Calculated properties

DFT-r2SCAN predicts that CdAl4As4Se (space group R3m) has a largest principal value of the r2SCAN BTE lattice thermal conductivity tensor at 300 K of 21.05 W/(m·K). r²SCAN0 gives ordered Sr0.5Ca0.5O (space group P4/mmm) a calculated minimum direct energy gap of 6.02 eV, a volumetric mass density of 4.30 g/cc and an energy relative to competing phases of 55 meV per atom. r²SCAN+rVV10 gives BaCdF4 (space group I41/amd) a net magnetization of 0.00 Bohr magnetons per atom. Boltzmann equation in r²SCAN, with Al's mass set to 69.7 predicts that normal spinel MgAl2O4 (temperature: 300, grain: 20, mass of: Al, mass: 69.7) has an average lattice thermal conductivity at 300 K for a grain size of 20 nm (BTE, r2SCAN, atomic mass of one element modified) of 6.40 W/(m·K). Boltzmann equation in r²SCAN+U predicts that BiNiO(AsO4) (space group P-1) (remark: without scattering by spins) has a ratio of the largest to the smallest principal lattice thermal conductivity at 300 K in r2SCAN with a Hubbard U correction of 1.39, a lattice thermal conductivity κ_l along the lowest-conductivity direction, calculated with r²SCAN+U at 300 K of 4.05 W/(m·K) and an average lattice thermal conductivity at 300 K from the Boltzmann transport equation with r2SCAN+U of 4.90 W/(m·K). DFT-r2SCAN predicts that Na4Ca2MgGe2N6 (space group C2/m) has a volumetric mass density of 3.52 g/cc, an energy relative to competing phases of 36 meV per atom and a cohesive energy (E_coh) of 3.63 eV per atom. r²SCAN+U gives Bi5CoFe4O15 (space group P1) a volumetric mass density of 7.71 g/cc and an energy relative to competing phases of 16 meV per atom. In experiments on Co2Ge (hexagonal, P63/mmc), the density is 8.91 g/cm³. DFT-PBEsol predicts that Co2Ge (space group Pnma) has a volumetric mass density of 9.52 g/cc, an energy relative to competing phases of 1 meV per atom and an electronic density of states at the Fermi level N(E_F) of 0.99 per eV per atom.